tetragonal VNO (I41md, tetragonal); PBE0-1/3; calculated band gap Eg 2.62 eV
monoclinic GaAl2Te3 (C2/m, monoclinic); r²SCAN+D4; E_f -0.45 eV/atom